Computed values

Compound & Symmetry & Theory & Shear modulus [GPa] & Modulus of elasticity [GPa] \\
\hline
AlSbO$_4$ & #14 & r2SCAN meta-GGA & 129 & 322 \\